Computed values

Hf2ZrC3 (I4/mmm, no. 139); vdW-DF3-opt2; calculated band gap: 0.0 eV
Pd3Te2, (010) film, about 11 Å thick; HSE03; calculated band gap: 0.0 eV